HSE06 (relaxed in HSE06) predicts that an O vacancy in amorphous In-Ga-Zn oxide (In:Ga:Zn = 3:1:2) (remark: a learned potential made the glass; probably too shallow; leaves out levels buried in the valence band; some of its traps are shallow in r2SCAN, and may ionise in a larger cell) has a σ_sites of the occupied KS defect level, charge 0 of 0.31 eV.
DD-PBE0 predicts that H at an interstitial site in amorphous InGaZnO4 formed by cooling at 3 K/ps (remark: a learned potential made the glass; not checked against measurements; leaves out levels buried in the valence band; some of its traps are shallow in r2SCAN, and may ionise in a larger cell) has a standard deviation over sites of the filled Kohn-Sham defect level (charge -1, as a hydroxyl beside two trapped electrons) of 0.51 eV.
DFT (r2SCAN) gives an O vacancy holding one H in amorphous In-Ga oxide (In:Ga = 3:1) (remark: a learned potential made the glass; not checked against measurements; leaves out levels buried in the valence band; some of its traps are shallow in r2SCAN, and may ionise in a larger cell) a σ_sites of the occupied KS defect level, charge -1 of 0.30 eV.
HSE06 (relaxed in HSE06) predicts that missing oxygen atom in amorphous In-Ga-Zn oxide with In, Ga and Zn in the atomic ratio 1:1:2 (remark: a learned potential made the glass; probably too shallow; leaves out levels buried in the valence band; some of its traps are shallow in r2SCAN, and may ionise in a larger cell) has a σ_sites of the occupied KS defect level, charge 0 of 0.31 eV.